Calculated properties

- SrAc2O4 in I-42d: DFT (r2SCAN) volume 16.7 Å³/atom
- ZnAl5 in P63/mmc: DFT (r2SCAN) volume 15.7 Å³/atom
- Ni2GaGe in Fm-3m: DFT (r2SCAN) volume 12.2 Å³/atom
- Mg₃Zr₄N₇ in Cmmm: r2SCAN+rVV10 volume 11.4 Å³/atom
- ZrTe₅ in Cmcm: r2SCAN+D4 volume 34.4 Å³/atom
- SrGe₂O₅ in Pbam: DFT (r2SCAN) volume 11.6 Å³/atom
- Na5Cu3Ti4O12 in C2/m: r2SCANh volume 11.3 Å³/atom
- NaLuMg6S8 in P-3m1: hybrid DFT (HSE06) volume 22.6 Å³/atom